compound & symmetry & method & ΔE_f [eV/atom] \\
\hline
PtLaBN & P4/nmm, no. 129 & DFT (r2SCAN) & -1.25 \\